DFT results

clean Mo(110) surface, reaction C5H14NSi* → CH2* + C4H12NSi* at a full inhibitor layer of (dimethylamino)trimethylsilane (bound by SiMe3(NMe2) → SiC5H14N* + ½ H2; 2.0 per nm²), 1.54 nm² supercell; transition-state theory on r2SCAN+rVV10 (remark: this method missed its lab check on layers' densities and losses; the products may lie far above their lowest places; with estimated vibrations); log10 of the reverse rate constant in s⁻¹ (250 °C): 7.1
a-HfO₂ with a surface OH coverage of 6.7 per nm², HfCl4 adsorbed on a full inhibitor layer of octylphosphonic acid (bound by OctPO3H2 + OH* → PC8H17O3* + H* + H2O; 5.0 per nm²), 1.19 nm² supercell; optB88-vdW//r2SCAN+rVV10 (remark: not checked against measurements; one patch of a glass that a learned potential made; the reference layer relaxed to a lower form); molecular adsorption energy (negative if bound): -0.49 eV